* TaPd₂ on a Si (111) substrate: r2SCAN energy per unit interface area -0.14 J/m2